{"formula": "Zr3CoIr", "sg": "#12", "xc": "r2SCAN", "E_form [eV per atom]": -0.44}
{"formula": "Mg8Pt", "sg": "I4/mmm", "xc": "r2SCAN", "E_form [eV per atom]": -0.21}
{"formula": "Ba3Ir2Ga", "sg": "#14", "xc": "r2SCAN", "E_form [eV per atom]": -0.39}
{"formula": "Rb3PmAc2Se6", "sg": "#12", "xc": "r2SCAN+rVV10", "E_form [eV per atom]": -2.06}
{"formula": "Cs3Tm3PuS8", "sg": "#166", "xc": "r2SCAN+rVV10", "E_form [eV per atom]": -2.11}
{"formula": "ZrCoRhIn", "sg": "#216", "xc": "r2SCAN", "E_form [eV per atom]": -0.58}
{"formula": "C12H8Cl2CoN4S2", "sg": "#2", "xc": "r2SCAN+rVV10", "E_form [eV per atom]": -0.01}
{"formula": "Tb2CuGe6", "sg": "Amm2", "xc": "r2SCAN", "E_form [eV per atom]": -0.46}
{"formula": "Ti(SO4)2·2H2O", "sg": "#14", "xc": "r2SCAN+rVV10", "E_form [eV per atom]": -1.65}
{"formula": "Y3ScZn", "sg": "#63", "xc": "r2SCAN", "E_form [eV per atom]": -0.11}
{"formula": "RbNi2S3", "sg": "R-3m", "xc": "r2SCAN", "E_form [eV per atom]": -0.75}
{"formula": "CrMn2GeC", "sg": "I4/mcm", "xc": "r2SCAN", "E_form [eV per atom]": -0.05}
{"formula": "Sc6Ni13Ga4", "sg": "Im-3m", "xc": "r2SCAN", "E_form [eV per atom]": -0.56}
{"formula": "LaPtCu2Ga2", "sg": "#65", "xc": "r2SCAN", "E_form [eV per atom]": -0.57}
{"formula": "Rb6Au3IBr2", "sg": "#12", "xc": "r2SCAN+rVV10", "E_form [eV per atom]": -1.01}
{"formula": "Tl2TeO2F4", "sg": "#12", "xc": "r2SCAN+rVV10", "E_form [eV per atom]": -1.75}
{"formula": "Mg8AgSn2", "sg": "#12", "xc": "r2SCAN", "E_form [eV per atom]": -0.10}
{"formula": "Sn2H3CPO3Cl2", "sg": "#2", "xc": "r2SCAN+rVV10", "E_form [eV per atom]": -1.23}
{"formula": "SrPd6In6", "sg": "#71", "xc": "r2SCAN", "E_form [eV per atom]": -0.58}
{"formula": "Mn13Ge2", "sg": "P-1", "xc": "r2SCAN", "E_form [eV per atom]": -0.04}
{"formula": "CrFe5Ni6", "sg": "C2/m", "xc": "r2SCAN", "E_form [eV per atom]": -0.05}
{"formula": "ZrOSe", "sg": "#198", "xc": "r2SCAN", "E_form [eV per atom]": -2.63}
{"formula": "Zr3Pd4Ge4", "sg": "#71", "xc": "r2SCAN", "E_form [eV per atom]": -0.80}
{"formula": "V2Rh2Pd", "sg": "P4/mbm", "xc": "r2SCAN", "E_form [eV per atom]": -0.30}